Calculated properties

Hg4Se3S (space group R3m) by Boltzmann equation in r²SCAN → ⟨Γ/ω⟩ (phonon BTE, r2SCAN, 300 K) 14.90 %
rutile MnF2 (space group P42/mnm), temperature: 300 by Boltzmann equation in r²SCAN → ⟨Γ/ω⟩ (phonon BTE, r2SCAN, 300 K) 3.58 %, wave-like tunneling fraction of the lattice thermal conductivity at 300 K from the Boltzmann transport equation with r2SCAN 5.46 %
Ag1 B1 Hg2 S4 (space group Pmn2₁, no. 31) by Boltzmann equation in r²SCAN → ⟨Γ/ω⟩ (phonon BTE, r2SCAN, 300 K) 9.90 %
Mg1 Pd1 Te1 (space group F-43m, no. 216), temperature: 300 by Boltzmann equation in r²SCAN → ⟨Γ/ω⟩ (phonon BTE, r2SCAN, 300 K) 2.17 %, wave-like tunneling fraction of the lattice thermal conductivity at 300 K from the Boltzmann transport equation with r2SCAN 2.03 %
In1 Sb3 Se6 (space group R3m, no. 160) by Boltzmann equation in r²SCAN+rVV10 → ⟨Γ/ω⟩ (phonon BTE, r2SCAN, 300 K) 9.55 %
LiBr·H₂O (space group Cmcm, no. 63) by Boltzmann equation in r²SCAN → ⟨Γ/ω⟩ (phonon BTE, r2SCAN, 300 K) 30.70 %
S2 Sc2 Se1 (space group P-3m1, no. 164) by Boltzmann equation in r²SCAN+rVV10 → ⟨Γ/ω⟩ (phonon BTE, r2SCAN, 300 K) 31.30 %
Mo₂O₃ (molybdenum(III) oxide) (space group P4/mbm, no. 127), temperature: 300, grain: 20 by Boltzmann equation in r²SCAN+rVV10 → ⟨Γ/ω⟩ (phonon BTE, r2SCAN, 300 K) 1.20 %, wave-like tunneling fraction of the lattice thermal conductivity at 300 K from the Boltzmann transport equation with r2SCAN 1.77 %